Relaxed structures from a DFT study of C on Hf's site near the interface of monoclinic HfO2(001) on amorphous SiO2

They can include metastable forms and reference structures, such as a clean host or a free molecule. Learned potentials proposed many of the starting structures, and made any amorphous part.

A periodic cell (CHf49O178Si39, charge +2), relaxed in r2SCAN:
267
Lattice="11.4649 0 0 0.1224 11.5557 0 0 0 26.6217" pbc="T T T"
O 10.523 1.833 0.104
O 0.549 4.061 0.107
O 1.124 6.687 0.113
O 7.91 8.783 0.093
O 3.482 11.312 0.082
O 6.342 4.086 0.239
O 2.96 8.671 0.183
C 4.415 6.052 0.367
O 2.828 2.288 0.51
O 9.696 5.304 0.521
O 5.391 6.812 0.629
O 0.621 9.256 0.563
O 7.461 0.179 0.68
Hf 5.669 11.334 0.676
Hf 10.011 8.988 0.975
Hf 0.807 2.225 1.243
O 4.006 5.14 1.158
Hf 4.864 3.148 1.304
Hf 7.894 4.449 1.253
Hf 9.156 0.75 1.404
Hf 0.219 5.605 1.588
Hf 2.411 10.101 1.584
Hf 6.801 7.926 1.652
O 1.187 0.316 1.793
O 8.35 2.635 1.83
O 5.81 9.631 1.838
O 10.659 7.354 2.019
O 5.508 1.463 2.336
O 7.731 6.146 2.428
O 10.124 10.65 2.423
O 0.952 3.755 2.583
O 10.806 1.747 2.743
O 3.193 8.521 2.696
O 8.541 8.629 2.679
O 3.926 11.038 2.741
O 6.322 4 2.786
O 1.694 6.199 2.905
O 3.593 3.007 3.093
O 10.306 5.093 3.202
O 8.157 0.543 3.301
O 1.185 9.755 3.316
O 5.843 7.546 3.428
Hf 0.197 0.013 3.673
Hf 7.155 2.273 3.683
Hf 9.491 6.949 3.699
Hf 4.812 9.351 3.733
Hf 2.525 4.605 3.852
Hf 3.962 1.139 3.968
Hf 1.77 7.928 4.137
Hf 8.655 10.278 4.097
Hf 10.826 3.352 4.154
Hf 6.288 5.664 4.151
O 1.94 0.852 4.373
O 6.642 10.022 4.436
O 8.846 3.035 4.513
O 4.294 5.381 4.457
O 11.211 7.541 4.576
O 5.833 1.317 5.008
O 8.202 5.921 5.095
O 10.531 10.55 5.068
O 1.268 3.644 5.151
O 3.657 8.232 5.187
O 11.151 1.467 5.349
O 4.343 10.734 5.331
O 6.587 3.778 5.373
O 8.933 8.381 5.354
O 2.054 6.068 5.474
O 3.572 2.132 5.837
O 1.36 8.96 5.947
O 8.258 11.292 5.923
O 10.475 4.395 5.965
O 5.949 6.586 6.029
Hf 1.585 1.733 6.295
Hf 10.833 8.623 6.34
Hf 6.257 10.958 6.276
Hf 8.46 4.064 6.35
Hf 3.932 6.364 6.39
Hf 9.884 0.415 6.71
Hf 5.31 2.752 6.703
Hf 3.114 9.655 6.744
Hf 0.735 5.069 6.832
Hf 7.686 7.346 6.775
O 2.128 11.445 7.029
O 8.955 2.24 7.127
O 4.365 4.537 7.148
O 6.685 9.115 7.084
O 11.304 6.867 7.258
O 6.194 1.048 7.64
O 1.634 3.349 7.727
O 10.875 10.275 7.659
O 8.562 5.657 7.772
O 3.99 7.949 7.783
O 4.768 10.517 7.927
O 0.085 1.29 7.954
O 6.998 3.629 7.992
O 9.33 8.202 8.02
O 2.436 5.91 8.07
O 8.818 0.089 8.52
O 4.25 2.415 8.516
O 2.015 9.305 8.551
O 11.136 4.713 8.656
O 6.648 7.03 8.681
Hf 7.9 1.878 8.901
Hf 5.66 8.804 8.938
Hf 1.068 11.12 8.879
Hf 3.318 4.197 8.971
Hf 10.209 6.531 9.081
Hf 4.691 0.594 9.276
Hf 0.144 2.884 9.381
Hf 7.087 5.203 9.437
Hf 9.376 9.836 9.352
Hf 2.479 7.53 9.453
O 2.69 0.266 9.651
O 7.385 9.55 9.707
O 9.623 2.445 9.878
O 5.078 4.885 9.868
O 0.507 7.116 9.936
O 6.577 0.841 10.247
O 11.268 10.113 10.226
O 2.022 3.157 10.309
O 8.951 5.396 10.422
O 4.407 7.733 10.411
O 0.447 0.99 10.544
O 7.32 3.296 10.535
O 5.132 10.226 10.508
O 2.808 5.592 10.65
O 9.652 7.947 10.715
O 4.305 1.606 11.073
O 8.962 10.967 11.125
O 2.101 8.797 11.166
O 11.257 3.837 11.297
Hf 2.305 1.194 11.525
O 6.699 6.103 11.528
Hf 9.205 3.633 11.606
Hf 7.054 10.488 11.582
Hf 4.703 5.899 11.65
Hf 11.525 8.306 11.711
Hf 10.609 0.014 11.847
Hf 6.121 2.201 11.796
Hf 3.914 9.431 11.925
Hf 1.585 4.548 12
O 7.481 8.757 12.336
O 3.009 11.087 12.297
Hf 8.387 7.035 12.361
O 4.98 3.838 12.501
O 1.476 6.996 12.588
O 10.945 9.868 12.734
O 9.63 1.666 12.812
O 7.2 0.682 12.874
O 2.522 2.868 12.858
O 7.602 3.088 13.046
O 4.048 7.682 13.034
O 0.707 0.644 13.138
O 9.384 4.941 13.11
O 10.46 7.117 13.144
O 5.454 10.504 13.078
O 3.248 5.393 13.26
O 4.75 1.565 13.617
Si 3.983 3.068 13.566
O 0.542 4.964 13.626
Si 2.736 6.891 13.629
Si 8.235 1.719 13.662
Si 10.588 5.655 13.942
Si 5.034 0.024 14.265
O 8.079 6.952 14.342
O 1.591 9.816 14.258
Si 0.84 11.29 14.475
O 3.874 3.526 15.061
O 2.313 7.402 15.098
O 3.937 10.96 15.08
O 10.806 11.039 15.091
O 8.19 1.689 15.278
O 6.146 0.238 15.396
O 10.455 5.436 15.534
Si 1.587 8.793 15.539
O 8.939 9.141 15.547
O 1.565 0.434 15.684
Si 8.214 7.688 15.768
O 11.493 8.607 15.889
Si 10.347 9.768 16.012
Si 6.885 1.386 16.253
Si 2.909 11.112 16.311
O 5.978 2.731 16.431
O 6.747 7.858 16.393
Si 4.592 3.59 16.501
O 2.389 9.609 16.699
O 4.777 5.167 16.782
O 9.018 6.903 16.963
Si 10.264 5.884 17.084
O 3.453 0.324 17.548
O 3.509 2.979 17.517
O 10.277 10.255 17.532
O 0.127 6.636 17.616
O 4.556 7.731 17.632
O 7.22 0.783 17.71
Si 6.067 8.333 17.768
O 6.325 9.916 17.842
Si 4.183 6.171 17.917
O 2.601 6.013 18.077
O 10.037 4.681 18.185
Si 3.086 1.683 18.369
O 1.513 1.661 18.691
Si 7.05 11.072 18.716
Si 1.208 6.386 18.787
Si 10.087 10.546 19.099
O 6.631 7.718 19.176
O 4.933 5.701 19.271
O 8.483 10.657 19.366
O 10.754 0.346 19.46
O 3.998 1.73 19.681
Si 10.73 4.366 19.654
O 0.675 5.164 19.702
O 1.375 7.706 19.685
Si 0.395 1.449 19.85
O 5.967 11.369 19.876
O 11.029 2.82 19.964
O 10.775 9.363 19.978
Si 6.121 6.459 20.051
O 7.363 5.475 20.305
Si 0.767 8.913 20.546
O 1.847 10.134 20.485
Si 4.844 0.789 20.675
O 9.799 4.862 20.884
O 1.198 1.012 21.215
O 5.864 1.739 21.481
Si 8.34 5.034 21.512
O 5.467 6.838 21.505
O 3.709 0.017 21.57
Si 2.228 11.259 21.602
O 5.183 4.202 22.017
O 7.744 3.632 22.129
O 0.633 8.48 22.112
Si 6.254 3.021 22.345
Si 5.071 5.715 22.592
O 8.346 6.215 22.651
O 1.777 10.639 23.059
O 3.623 5.887 23.265
Si 0.853 9.339 23.463
O 6.087 2.474 23.877
O 6.079 5.797 23.857
Si 7.459 6.603 23.958
O 10.877 9.792 24.032
O 7.134 8.161 24.221
O 10.174 0.697 24.342
O 11.383 2.984 24.431
O 8.345 10.386 24.507
O 3.559 1.444 24.59
O 1.818 4.79 24.575
Si 3.348 5.161 24.675
O 1.486 8.439 24.661
O 10.759 5.48 24.756
Si 9.87 10.754 24.815
Si 4.868 2.389 24.894
O 4.233 3.874 25.065
Si 0.392 4.369 25.125
Si 11.144 1.61 25.21
O 8.199 6.03 25.285
Si 7.306 9.396 25.266
O 1.158 1.03 25.689
O 5.976 10.199 25.682
O 3.81 6.247 25.847
Si 9.733 6.208 25.764
Si 2.783 1.083 25.975
O 10.135 7.734 25.996
Si 1.499 8.18 26.264
O 5.296 1.776 26.355
O 10.001 10.755 26.447

A periodic cell (CHf49O178Si39, charge -1, net moment 1 μB), relaxed in r2SCAN:
267
Lattice="11.4649 0 0 0.1224 11.5557 0 0 0 26.6217" pbc="T T T"
O 1.004 6.593 0.027
O 3.07 8.361 0.018
O 10.528 1.804 0.086
O 0.526 4.018 0.084
O 7.932 8.837 0.094
O 3.472 11.248 0.071
O 6.213 4.256 0.326
O 5.191 7.474 0.349
O 2.784 2.235 0.534
O 9.653 5.301 0.503
O 0.779 9.197 0.495
O 7.497 0.222 0.613
Hf 5.706 11.446 0.736
Hf 9.985 8.982 0.963
Hf 0.802 2.209 1.245
Hf 7.83 4.467 1.262
Hf 9.154 0.768 1.411
Hf 4.743 3.27 1.439
Hf 0.182 5.577 1.58
Hf 6.689 7.958 1.557
Hf 2.412 10.062 1.6
O 1.205 0.283 1.798
O 8.321 2.639 1.819
O 3.601 4.8 1.808
O 5.893 9.744 1.901
O 10.623 7.348 1.972
O 5.528 1.431 2.386
O 7.667 6.188 2.369
O 10.118 10.644 2.385
O 0.903 3.74 2.561
O 10.808 1.722 2.74
O 3.205 8.512 2.686
O 8.535 8.639 2.661
O 6.325 3.998 2.845
O 3.899 11.004 2.752
O 1.548 6.259 2.903
O 10.253 5.086 3.18
O 8.15 0.524 3.289
O 3.556 2.796 3.269
O 1.156 9.735 3.261
O 5.791 7.534 3.37
Hf 2.684 4.639 3.578
Hf 7.145 2.256 3.692
Hf 9.471 6.961 3.664
Hf 4.799 9.33 3.734
Hf 0.324 11.545 3.666
Hf 3.984 1.032 4.046
Hf 10.867 3.361 4.148
Hf 6.283 5.691 4.14
Hf 1.773 7.924 4.113
Hf 8.641 10.257 4.077
O 1.933 0.76 4.425
O 8.858 3.012 4.512
O 4.324 5.356 4.526
O 11.178 7.573 4.543
O 6.644 9.984 4.478
O 10.518 10.539 5.046
O 5.871 1.289 5.057
O 1.297 3.629 5.116
O 8.192 5.92 5.065
O 3.662 8.225 5.198
O 11.137 1.46 5.34
O 6.593 3.765 5.397
O 8.918 8.378 5.357
O 4.357 10.704 5.352
O 2.059 6.111 5.451
O 3.597 2.021 5.94
O 10.485 4.41 5.938
O 1.349 8.98 5.911
O 8.265 11.287 5.923
O 5.95 6.625 6.017
Hf 1.585 1.743 6.274
Hf 8.474 4.045 6.323
Hf 10.84 8.613 6.318
Hf 6.271 10.945 6.291
Hf 3.914 6.352 6.38
Hf 9.89 0.406 6.692
Hf 5.314 2.742 6.721
Hf 3.094 9.639 6.742
Hf 0.784 5.055 6.756
Hf 7.689 7.34 6.765
O 2.129 11.439 7.05
O 8.966 2.233 7.133
O 6.718 9.118 7.121
O 4.381 4.533 7.168
O 11.309 6.851 7.224
O 10.871 10.274 7.64
O 6.208 1.04 7.67
O 1.657 3.351 7.724
O 8.564 5.653 7.747
O 3.995 7.95 7.794
O 4.775 10.511 7.939
O 0.093 1.292 7.951
O 7.018 3.621 8.002
O 9.344 8.189 8.028
O 2.439 5.909 8.057
O 8.815 0.072 8.519
O 1.989 9.287 8.511
O 4.283 2.426 8.566
O 11.14 4.696 8.611
O 6.649 7.018 8.678
Hf 7.908 1.865 8.898
Hf 5.663 8.798 8.941
Hf 1.081 11.11 8.865
Hf 3.319 4.203 8.977
Hf 10.233 6.506 9.045
Hf 4.703 0.587 9.284
Hf 9.376 9.825 9.343
Hf 0.16 2.891 9.362
Hf 7.098 5.197 9.418
Hf 2.492 7.548 9.449
O 2.704 0.236 9.678
O 7.392 9.515 9.741
O 9.635 2.429 9.876
O 5.095 4.885 9.877
O 0.521 7.098 9.918
O 11.251 10.114 10.203
O 6.589 0.826 10.26
O 2.018 3.163 10.315
O 8.956 5.37 10.389
O 4.425 7.722 10.409
O 0.457 0.982 10.545
O 7.326 3.284 10.538
O 5.134 10.221 10.518
O 2.824 5.59 10.646
O 9.681 7.906 10.736
O 4.316 1.6 11.088
O 2.104 8.843 11.111
O 8.963 10.954 11.136
O 11.249 3.874 11.259
Hf 2.311 1.197 11.526
O 6.716 6.12 11.537
Hf 9.21 3.629 11.58
Hf 4.711 5.917 11.629
Hf 7.058 10.451 11.601
Hf 0.108 8.251 11.701
Hf 6.13 2.187 11.792
Hf 10.746 11.529 11.822
Hf 3.845 9.463 11.901
Hf 1.554 4.579 12.029
Hf 8.414 7.031 12.374
O 7.539 8.763 12.396
O 3.026 11.141 12.378
O 5.005 3.839 12.497
O 1.457 6.88 12.571
O 11.004 9.836 12.717
O 9.64 1.648 12.801
O 7.205 0.663 12.887
O 2.533 2.877 12.856
O 3.999 7.726 13.025
O 0.688 0.656 13.147
O 7.607 3.071 13.051
O 9.353 4.937 13.092
O 5.461 10.493 13.092
O 10.485 7.075 13.182
O 3.287 5.395 13.275
Si 3.993 3.083 13.546
O 4.768 1.578 13.633
Si 8.249 1.703 13.643
Si 2.709 6.884 13.589
O 0.481 4.779 13.665
Si 10.59 5.583 13.936
Si 5.03 0.026 14.247
O 1.596 9.815 14.269
O 8.076 6.935 14.371
Si 0.831 11.284 14.459
O 3.885 3.525 15.055
O 2.285 7.389 15.077
O 3.94 10.988 15.102
O 10.792 11.032 15.07
O 8.199 1.675 15.272
O 6.138 0.228 15.399
O 10.403 5.389 15.541
Si 1.589 8.783 15.532
O 8.936 9.141 15.576
O 1.536 0.41 15.703
Si 8.218 7.678 15.772
O 11.499 8.624 15.927
Si 10.347 9.778 16.007
Si 6.89 1.376 16.231
Si 2.896 11.102 16.31
O 5.989 2.725 16.438
O 6.758 7.87 16.422
Si 4.598 3.576 16.486
O 2.407 9.587 16.697
O 4.786 5.149 16.795
O 9.024 6.911 16.989
Si 10.248 5.864 17.073
O 3.512 2.96 17.503
O 10.274 10.314 17.517
O 3.412 0.303 17.578
O 0.143 6.587 17.577
O 4.554 7.716 17.644
O 7.224 0.78 17.699
Si 6.061 8.335 17.783
Si 4.19 6.153 17.923
O 6.288 9.924 17.881
O 2.608 5.979 18.097
O 10.017 4.69 18.217
Si 3.075 1.681 18.37
O 1.502 1.693 18.707
Si 7.04 11.089 18.718
Si 1.204 6.38 18.767
Si 10.08 10.575 19.084
O 6.622 7.725 19.193
O 4.941 5.692 19.278
O 8.476 10.665 19.363
O 10.735 0.378 19.475
O 1.373 7.735 19.612
O 3.988 1.744 19.685
Si 10.709 4.391 19.686
O 0.649 5.203 19.729
Si 0.389 1.469 19.868
O 10.774 9.382 19.943
O 5.985 11.425 19.893
O 11.031 2.846 19.996
Si 6.112 6.465 20.069
O 7.356 5.487 20.321
O 1.843 10.149 20.448
Si 0.768 8.924 20.501
Si 4.838 0.822 20.694
O 9.776 4.872 20.92
O 1.194 1.01 21.222
O 5.824 1.78 21.526
O 5.442 6.868 21.501
O 3.702 0.015 21.558
Si 8.315 5.06 21.553
Si 2.223 11.248 21.596
O 5.164 4.251 22.02
O 0.632 8.46 22.049
O 7.712 3.661 22.166
Si 6.212 3.065 22.401
Si 5.036 5.76 22.61
O 8.309 6.264 22.659
O 1.779 10.591 23.028
O 3.585 5.948 23.248
Si 0.832 9.296 23.427
O 6.037 2.546 23.927
O 6.049 5.857 23.861
O 10.855 9.773 23.949
Si 7.428 6.665 23.982
O 7.108 8.221 24.232
O 10.199 0.677 24.313
O 11.398 2.959 24.413
O 1.772 4.821 24.519
O 8.351 10.414 24.498
O 3.553 1.472 24.627
O 1.457 8.36 24.586
Si 3.291 5.264 24.696
O 10.693 5.431 24.734
Si 9.888 10.737 24.799
Si 4.816 2.474 24.968
O 4.165 3.954 25.05
Si 0.373 4.361 25.114
Si 11.163 1.585 25.2
O 8.172 6.068 25.282
Si 7.292 9.461 25.291
O 1.161 0.97 25.655
O 5.975 10.269 25.707
Si 9.718 6.216 25.761
O 3.592 6.298 25.89
Si 2.78 1.042 26
O 10.126 7.747 25.951
C 4.116 7.508 26.21
Si 1.468 8.04 26.183
O 5.261 1.865 26.409
O 10.078 10.714 26.411

A periodic cell (CHf49O178Si39, charge -2), relaxed in r2SCAN:
267
Lattice="11.4649 0 0 0.1224 11.5557 0 0 0 26.6217" pbc="T T T"
O 10.56 1.875 0.094
O 1.087 6.699 0.122
O 2.894 8.776 0.081
O 7.949 8.877 0.075
O 3.543 11.368 0.1
O 0.562 4.072 0.155
C 4.957 6.842 0.249
O 6.276 4.245 0.372
O 9.655 5.31 0.447
O 2.803 2.317 0.545
O 0.565 9.258 0.569
O 7.468 0.199 0.679
Hf 5.669 11.375 0.727
Hf 9.968 9 0.95
Hf 0.815 2.226 1.284
Hf 7.902 4.451 1.288
Hf 9.156 0.756 1.402
Hf 4.78 3.239 1.47
Hf 6.66 7.855 1.479
Hf 0.202 5.632 1.59
Hf 2.41 10.043 1.558
O 1.204 0.309 1.801
O 8.333 2.618 1.842
O 5.806 9.604 1.805
O 3.631 4.768 1.851
O 10.575 7.342 1.978
O 5.53 1.418 2.411
O 7.68 6.164 2.382
O 10.1 10.64 2.401
O 0.903 3.748 2.604
O 3.179 8.497 2.729
O 8.492 8.624 2.665
O 3.942 10.979 2.729
O 10.803 1.727 2.752
O 6.335 3.977 2.876
O 1.55 6.244 2.946
O 10.223 5.07 3.165
O 8.162 0.518 3.31
O 3.544 2.76 3.287
O 1.135 9.721 3.279
O 5.805 7.497 3.38
Hf 2.685 4.612 3.588
Hf 7.141 2.228 3.703
Hf 9.439 6.956 3.654
Hf 4.792 9.272 3.706
Hf 0.322 11.522 3.653
Hf 3.983 0.989 4.039
Hf 10.857 3.359 4.147
Hf 6.269 5.674 4.144
Hf 1.76 7.926 4.122
Hf 8.631 10.237 4.06
O 1.93 0.734 4.437
O 6.626 10.003 4.441
O 8.851 3.006 4.527
O 4.317 5.326 4.558
O 11.154 7.559 4.55
O 5.86 1.264 5.072
O 1.285 3.607 5.143
O 8.176 5.901 5.081
O 10.507 10.518 5.056
O 3.658 8.195 5.219
O 11.127 1.442 5.347
O 4.34 10.672 5.348
O 6.585 3.735 5.421
O 8.892 8.365 5.362
O 2.045 6.092 5.48
O 10.473 4.407 5.945
O 1.337 8.964 5.931
O 8.253 11.261 5.935
O 3.589 1.996 5.953
O 5.939 6.6 6.037
Hf 1.576 1.726 6.267
Hf 8.463 4.032 6.324
Hf 10.823 8.601 6.308
Hf 6.258 10.93 6.271
Hf 3.901 6.335 6.387
Hf 9.879 0.386 6.683
Hf 5.299 2.721 6.724
Hf 3.089 9.622 6.738
Hf 0.773 5.039 6.761
Hf 7.676 7.322 6.76
O 8.956 2.217 7.141
O 6.691 9.096 7.112
O 2.119 11.421 7.06
O 4.367 4.511 7.186
O 11.293 6.839 7.235
O 10.86 10.261 7.649
O 6.197 1.022 7.678
O 1.646 3.337 7.742
O 8.553 5.641 7.763
O 3.982 7.936 7.809
O 4.762 10.5 7.941
O 0.081 1.279 7.957
O 7.01 3.607 8.016
O 9.327 8.18 8.028
O 2.427 5.897 8.075
O 8.808 0.062 8.526
O 1.979 9.274 8.521
O 4.272 2.409 8.581
O 11.123 4.682 8.625
O 6.638 7.007 8.692
Hf 7.899 1.85 8.895
Hf 5.651 8.785 8.934
Hf 1.071 11.095 8.86
Hf 3.305 4.185 8.978
Hf 10.221 6.497 9.039
Hf 4.695 0.57 9.282
Hf 9.366 9.813 9.337
Hf 0.148 2.875 9.361
Hf 7.086 5.183 9.418
Hf 2.48 7.537 9.447
O 2.694 0.218 9.689
O 7.378 9.514 9.734
O 9.622 2.415 9.889
O 5.083 4.873 9.884
O 0.508 7.092 9.925
O 11.238 10.1 10.211
O 6.576 0.813 10.267
O 2.004 3.145 10.327
O 8.939 5.369 10.409
O 4.409 7.709 10.419
O 0.445 0.969 10.547
O 7.315 3.273 10.545
O 5.121 10.207 10.522
O 2.807 5.575 10.652
O 9.664 7.904 10.73
O 4.306 1.584 11.099
O 2.09 8.842 11.116
O 8.947 10.947 11.139
O 11.235 3.862 11.267
Hf 2.3 1.181 11.525
O 6.697 6.107 11.544
Hf 9.199 3.622 11.582
Hf 4.695 5.91 11.625
Hf 7.044 10.443 11.595
Hf 0.094 8.256 11.692
Hf 6.118 2.179 11.79
Hf 10.727 11.525 11.817
Hf 3.829 9.455 11.902
Hf 1.544 4.563 12.023
Hf 8.397 7.018 12.354
O 7.525 8.751 12.385
O 3.017 11.134 12.397
O 4.987 3.823 12.501
O 1.438 6.886 12.575
O 10.988 9.836 12.725
O 9.623 1.637 12.817
O 7.187 0.657 12.895
O 2.514 2.863 12.861
O 3.984 7.728 13.035
O 0.666 0.646 13.148
O 7.59 3.067 13.057
O 9.346 4.924 13.104
O 5.455 10.48 13.097
O 10.462 7.074 13.167
O 3.272 5.392 13.27
Si 3.975 3.065 13.544
O 4.743 1.562 13.646
Si 8.228 1.699 13.649
Si 2.694 6.88 13.585
O 0.475 4.778 13.663
Si 10.588 5.59 13.921
Si 5.011 0.009 14.249
O 1.58 9.799 14.265
O 8.025 6.917 14.354
Si 0.809 11.265 14.451
O 3.864 3.524 15.047
O 2.275 7.374 15.081
O 3.932 10.947 15.106
O 10.779 11.011 15.087
O 8.169 1.68 15.28
O 6.111 0.227 15.409
O 10.423 5.442 15.531
Si 1.57 8.765 15.525
O 8.918 9.108 15.555
O 1.525 0.399 15.686
Si 8.162 7.663 15.75
O 11.478 8.591 15.903
Si 10.325 9.742 15.998
Si 6.859 1.38 16.236
Si 2.875 11.083 16.3
O 6.708 7.91 16.398
O 5.952 2.728 16.451
Si 4.558 3.576 16.485
O 2.367 9.577 16.698
O 4.728 5.151 16.799
O 8.927 6.865 16.974
Si 10.195 5.872 17.061
O 3.46 2.953 17.487
O 10.238 10.248 17.517
O 3.391 0.292 17.564
O 4.49 7.733 17.59
O 7.196 0.785 17.705
O 11.483 6.658 17.652
Si 5.994 8.356 17.758
Si 4.102 6.18 17.89
O 6.219 9.946 17.884
O 2.512 6.03 18.024
O 10 4.633 18.135
Si 3.033 1.667 18.35
O 1.458 1.661 18.675
Si 7 11.094 18.722
Si 1.133 6.386 18.777
Si 10.041 10.533 19.079
O 6.525 7.74 19.173
O 4.804 5.738 19.275
O 8.435 10.639 19.348
O 10.701 0.338 19.448
Si 10.67 4.344 19.615
O 3.938 1.743 19.666
O 0.619 5.143 19.677
O 1.327 7.688 19.696
Si 0.349 1.434 19.841
O 5.966 11.456 19.909
O 10.98 2.804 19.954
O 10.732 9.351 19.953
Si 6.002 6.485 20.052
O 7.243 5.489 20.252
Si 0.719 8.908 20.549
O 1.803 10.125 20.463
Si 4.795 0.847 20.693
O 9.697 4.848 20.795
O 1.155 0.994 21.196
O 3.665 0.022 21.545
O 5.749 1.847 21.507
Si 8.258 5.098 21.454
O 5.351 6.893 21.488
Si 2.187 11.24 21.599
O 7.642 3.725 22.11
O 5.058 4.291 22.093
O 0.563 8.489 22.102
Si 6.155 3.12 22.4
O 8.361 6.36 22.476
Si 5.043 5.819 22.665
O 1.753 10.608 23.037
O 3.717 6.117 23.505
Si 0.78 9.336 23.479
O 6.213 5.87 23.751
O 6.075 2.548 23.912
Si 7.557 6.735 23.863
O 10.814 9.884 23.961
O 7.289 8.3 24.115
O 10.23 0.796 24.33
O 0.121 3.034 24.453
O 8.332 10.552 24.514
O 3.576 1.583 24.642
O 1.357 8.402 24.641
O 10.883 5.5 24.748
O 1.987 4.923 24.779
Si 9.87 10.864 24.819
Si 3.508 5.365 24.942
Si 4.897 2.499 25.005
O 4.355 4.016 25.144
O 8.336 6.039 25.073
Si 11.229 1.667 25.222
Si 0.534 4.433 25.192
Si 7.334 9.49 25.263
O 1.2 0.993 25.679
Si 9.801 6.231 25.71
O 5.981 10.249 25.672
O 10.138 7.765 25.945
Si 2.816 1.125 26.017
O 3.931 6.312 26.213
O 5.984 7.149 26.198
Si 1.459 8.198 26.273
O 5.322 1.859 26.428
O 10.03 10.821 26.432
